DFT results

1. hexagonal MnAs(101̄0) deposited on orthorhombic Ca₂SnO₄(101): r²SCAN+rVV10 minimum distance across the interface d_min 1.87 Å, interface dipole potential 1.82 eV
2. tetragonal Ta₄N₅(001) deposited on SiO₂(001) [P4₁2₁2]: r²SCAN+rVV10 minimum distance across the interface d_min 1.73 Å, interface dipole potential -3.78 eV
3. Pmn21 WTe2(001) on Pnma Ca2Si(100): r²SCAN+rVV10 minimum distance across the interface d_min 3.04 Å, interface dipole potential 1.89 eV
4. Fd-3m HfMo2(100) on Pnma Cd2GeAs4(001): r²SCAN+rVV10 minimum distance across the interface d_min 2.53 Å, interface dipole potential -0.79 eV